gaseous Ir(CO)3, name: tricarbonyliridium by ωB97M-V//ωB97X-D3(BJ) => contribution of iridium 5d atomic orbitals to the molecular orbital holding the excess electron in the relaxed anion 78 %, contribution of iridium 6s atomic orbitals to the molecular orbital holding the excess electron in the relaxed anion 21 %, root-mean-square (RMS) radius of the orbital occupied by the extra electron in the geometry-optimized anion 1.3 Å
gaseous Ir(PF3)2, name: bis(trifluorophosphine)iridium by ωB97M-V//ωB97X-D3(BJ) => contribution of iridium 5d atomic orbitals to the molecular orbital holding the excess electron in the relaxed anion 76 %, contribution of iridium 6s atomic orbitals to the molecular orbital holding the excess electron in the relaxed anion 13 %, contribution of phosphorus 3p atomic orbitals to the molecular orbital holding the excess electron in the relaxed anion 4 %, root-mean-square (RMS) radius of the orbital occupied by the extra electron in the geometry-optimized anion 1.4 Å
gaseous IrO(OH), name: hydroxooxoiridium by ωB97M-V//ωB97X-D3(BJ) => contribution of iridium 5d atomic orbitals to the molecular orbital holding the excess electron in the relaxed anion 60 %, contribution of oxygen 2p atomic orbitals to the molecular orbital holding the excess electron in the relaxed anion 32 %, contribution of iridium 6s atomic orbitals to the molecular orbital holding the excess electron in the relaxed anion 4 %, root-mean-square (RMS) radius of the orbital occupied by the extra electron in the geometry-optimized anion 1.4 Å